Calculated properties

crystal & space group & case & method & remark & result \\
\hline
tetragonal (P42/nmc) Hf0.5Zr0.5O2 with Si on 6.25% of the cation sites & - & clamped to the polar phase's (111) plane at -1% biaxial strain, in its own lowest orientation, one quasi-random Hf15Zr15Si2O64 cell & r2SCAN+rVV10 & this method missed its lab check; the tetragonal cell is distorted, and is tetragonal only on average & energy relative to the polar o-phase (Pca2_1) film -40.9 meV per formula unit \\
amorphous In-Ga-Zn oxide (In:Ga:Zn = 10:1:1) & - & O atom (bonded to 4 In; 2.65 Å from the defect) at an O vacancy holding one H (charge -1; as H on metal; the missing O was bonded to 3 In; nearest metals In at 2.1 Å, In at 2.2 Å, In at 2.3 Å, In at 2.6 Å and In at 3.6 Å) & LAK on r2SCAN geometries & such values missed their lab check; a learned potential made the glass; it may ionize in a larger cell; metals trap two of the electrons, and in HSE06 such forms are almost never as stable as charge +1 & ¹⁷O QCC (C_Q) 1.71 MHz \\
gas-phase reaction cyclo[C(O)CH2CHCHCHCHCHCH] → cyclo[C(O)CHCHCHCHCHCHCH] + H & - & - & ωB97M(2)//PBE0-D3(BJ) & a species has a lower, rearranged form & Δ$_{r}$H(298 K) 372.5 kJ mol⁻¹ \\
isolated neutral Y–Re atom pair & - & lowest state found, impact parameter b = 0, vs. E$_{cm}$ & scalar-relativistic Hartree-Fock & not checked against measurements & closest-approach distance at 300 eV 0.945 Å; closest-approach distance at 1000 eV 0.704 Å; closest-approach distance at 3000 eV 0.518 Å \\
Mg_Al at the 180° (21$\bar{3}$0) domain wall in wurtzite AlN & - & kinked IDB* (one kink per 2½ cells) advancing by kink motion, +2% biaxial strain in the plane normal to the polar axis, defect charge -1, wall area per defect 82 Å² & PBEsol on r2SCAN+rVV10 geometries & not checked against measurements; uncorrected for its images' field, which can attract the wall & domain-wall step barrier through the defect, easier direction 0.642 eV; migration barrier for the domain-wall step through the defect, harder direction 0.648 eV; highest overall energy barrier for domain-wall motion past the defect in the easier direction 0.855 eV; overall barrier to wall passage through the defect, higher-barrier direction 0.922 eV \\
free-standing (111) slab of monoclinic (P21/c) HfO$_{2}$ with 8 cation layers & - & O → 2 F substitution, 4 per 49 Å² on each side & one-shot HSE06 on r2SCAN+rVV10 orbitals and geometries & not checked against measurements & γ$_{surf}$ (mean of both faces, relative to the crystal and free HF and H2O at 0 K) -0.67 J m-2; total energy referenced to the monoclinic (P21/c) bulk crystal and isolated HF and H$_{2}$O at T = 0 K -127.5 meV per cation; formation energy of the F-substituted slab from the clean slab and HF with loss of H$_{2}$O, per O replaced by 2 F (negative if favourable) -1.534 eV; shift in bulk-based ionization potential from the bare-slab value (averaged over both surfaces) 2.56 eV \\
Y$_{2}$Pd$_{2}$In & P4/mbm & - & r²SCAN & - & unit-cell parameter a 7.714 Å; cell parameter along the c axis 3.696 Å \\
MgPd$_{5}$P & P4/mmm & - & r²SCAN & not checked against measurements & ρ₀λ product along a (constant mean free path approximation) 21.7 ×10⁻¹⁶ Ω m²; (ρ₀λ)_c, constant mean free path 13.9 ×10⁻¹⁶ Ω m²; direction-averaged ρ₀λ product (constant mean free path approximation) 18.3 ×10⁻¹⁶ Ω m² \\
Ta(NH$_{2}$)Br$_{2}$* → Ta(NH)Br$_{2}$* + H* on the N-terminated ε-TaN(10$\bar{1}$1) surface & - & - & harmonic transition-state theory on optB88-vdW//rev-vdW-DF2 & the same calculation in rev-vdW-DF2 missed its lab check on barriers & log10 of the rate constant of the forward reaction in s⁻¹ at 200 °C 4.1; log10 of the rate constant of the forward reaction in s⁻¹ at 300 °C 5.6; log10 of the rate constant of the forward reaction in s⁻¹ at 400 °C 6.7; log₁₀(k_−1/s⁻¹), reverse step, per site with θ = 1 for each reacting adsorbate, T = 300 °C -8.0 \\
surface step IrCl(CO)$_{3}$* + B* → Ir(CO)$_{3}$* + BCl* on the (111) face of iridium & - & - & r2SCAN+rVV10//rev-vdW-DF2 & this method puts whole depositions too far uphill & ΔE$_{r}$ (each adsorbed species calculated separately) -0.59 eV \\
antipolar ZrO$_{2}$ (orthorhombic, Pbca, No. 61) with cation-site occupancies of 3.12% Y and 3.12% Ga and a compensating O-site vacancy fraction of 1.56% & - & no applied stress, one SQS realization with cell contents Zr$_{30}$YGaO$_{63}$ & r²SCAN & not checked against measurements & relative energy (polar Pca2_1 phase = 0) -7.8 meV per formula unit \\
a-Al$_{2}$O$_{3}$ with a surface OH coverage of 7.2 per nm² & - & reaction AsH3 → AsH2* + H* (with the H going to the surface's O), cell footprint 1.11 nm² & optB88-vdW//r2SCAN+rVV10 & not checked against measurements; one patch of a glass that a learned potential made; the slab has a lower form & reaction energy to the adsorbed products relative to the separated reactants (annealed surface) -0.05 eV \\